With DFT (r2SCAN), we obtain for triclinic Bi3PdTa12O36 [P1, No. 1] (remark: the magnetic order is undecided) a maximum on-site magnetic moment of 1.50 μB, a magnetisation μ0M of 0.05 T and an energy change from FM to the most stable non-FM ordering of 0.0 meV per magnetic atom.
With DFT (r2SCAN), we obtain for cubic FeAl4 [Im-3m, No. 229] a maximum on-site magnetic moment of 1.72 μB, a magnetisation μ0M of 0.25 T, an absolute spin polarisation at the Fermi level of 70 % and an energy change from FM to the most stable non-FM ordering of 252 meV per magnetic atom.
Calculations on cubic Ta2N3 with DFT (r2SCAN) (remark: the magnetic order is undecided) yield a maximum on-site magnetic moment of 0.12 μB, a magnetisation μ0M of 0.06 T and an absolute spin polarisation at the Fermi level of 13 %.
With DFT (r2SCAN), we obtain for Sc4CuGa3 [Amm2] a maximum on-site magnetic moment of 0.17 μB, a magnetisation μ0M of 0.10 T, an absolute spin polarisation at the Fermi level of 12 % and an energy change from FM to the most stable non-FM ordering of 8 meV per magnetic atom.
With DFT (r2SCAN), we obtain for triclinic Pd15MoSe32 [P-1, No. 2] (remark: the magnetic order is undecided) a maximum on-site magnetic moment of 1.96 μB, a magnetisation μ0M of 0.03 T, an absolute spin polarisation at the Fermi level of 23 % and an energy change from FM to the most stable non-FM ordering of 0.0 meV per magnetic atom.
With DFT (r2SCAN), we obtain for Sc32AlSb31 [Im-3m] (remark: the magnetic order is undecided) a maximum on-site magnetic moment of 0.24 μB, a magnetisation μ0M of 0.07 T, an absolute spin polarisation at the Fermi level of 43 % and an energy change from FM to the most stable non-FM ordering of 2 meV per magnetic atom.
With DFT (r2SCAN), we obtain for tetragonal NiRh2O4 a maximum on-site magnetic moment of 1.52 μB, a magnetisation μ0M of 0.00 T and an energy change from FM to the most stable non-FM ordering of -9 meV per magnetic atom.
With DFT (r2SCAN), we obtain for LiSc16Co24Ir7 [C2/m] a maximum on-site magnetic moment of 1.66 μB, a magnetisation μ0M of 0.00 T, an absolute spin polarisation at the Fermi level of 0.00 % and an energy change from FM to the most stable non-FM ordering of -9 meV per magnetic atom.